DFT results

GGA-PBEsol run on SnZrS2Se2, two-dimensional (2D) nanosheet, -1% uniaxial strain along the shortest lattice vector (remark: doubtful) finished: work function = 5.9 eV
GGA-PBE run on Sn2S3Te, two-dimensional (2D) nanosheet (remark: doubtful: the cells may differ in a second way, such as a distortion that only some of them made, so their differences needn't come from the stated change) finished: work function = 5.0 eV
GGA-PBE run on VAlSe4, two-dimensional (2D) nanosheet, under an in-plane biaxial strain of -0.75% finished: work function = 5.5 eV
r²SCAN+rVV10 run on NbWS2Se2, sheet, -1.5% biaxial strain in its plane (remark: doubtful) finished: work function = 5.9 eV